{"compound": "CsCl-type BaSe(2 1 1) slab", "system": "outermost layer BaSe, subsurface BaSe, from the bulk band edges", "method": "HSE06", "electron affinity (EA) [eV]": 2.4, "observed": "BaSe (cubic, Fm-3m): electron affinity 0.95 eV (298 K)"}
{"compound": "Ba3CaNb2O9", "space_group": "P-3m1", "system": "(10-10) surface, ending in half a plane of BaCaO over 2 O, from the bulk band edges", "method": "r²SCAN", "electron affinity (EA) [eV]": 1.0}